formula  system  method  remark  peak cross-section of the O K-edge absorption (1st of 2 peaks) [Mb]  peak cross-section of the O K-edge absorption (2nd of 2 peaks) [Mb]
amorphous InGaZnO₄  O atom (neighbours In at 2.13 Å (which has 5 O), Ga at 2.17 Å (5 O), In at 2.21 Å (5 O), In at 2.25 Å (6 O); 2.35 Å from the defect) at an O vacancy (charge +2; the missing O was bonded to 3 In and 1 Zn; nearest metals In at 2.2 Å, In at 2.4 Å, Zn at 2.5 Å, In at 2.5 Å and Zn at 3.1 Å), smeared by 1 eV, energy axis anchored to the peak position measured for ZnO  r2SCAN with a full core hole  not checked against measurements; a learned potential made the glass  1.05  0.77